DFT results

DFT-r2SCAN gives Cr2Ru3Ir3 in Pm a spontaneous magnetization of 0.17 T and a spin polarisation at the Fermi level of 8 %.

DFT-r2SCAN predicts that Co₃Pt in Pmm2 has a spontaneous magnetization of 1.46 T and a spin polarisation at the Fermi level of -60 %. Experiment gives Co3Pt (phase not stated) a saturation magnetisation of 1.382 T (chemically ordered).